Computed values

When Mo2TiSiC4 (P3m1) is calculated with GGA-PBEsol, the bulk modulus is 212 GPa. We ran GAM on MgGeS2 (P4/mmm) and found that its bulk modulus is 58 GPa. When NbAuIn (P63/mmc) is calculated with HSE06 hybrid DFT, the bulk modulus is 153 GPa. When C4H20Al4Cl2P2O6 (P-1) is calculated with rVV10 (remark: doubtful: the cell isn't fully relaxed), the bulk modulus is 18 GPa. When half-Heusler LiInSn (F-43m) is calculated with r2SCAN meta-GGA, the bulk modulus is 40 GPa. When HfMnSb (P4/nmm) is calculated with MACE-MPA-0 (machine-learned potential), the bulk modulus is 86 GPa. We ran GGA-PBEsol on antiperovskite Y3TlC and found that its bulk modulus is 85 GPa. When Nb3TeCl7 (P3m1) is calculated with SevenNet-l3i5+D3(BJ) (machine-learned potential), the bulk modulus is 21 GPa.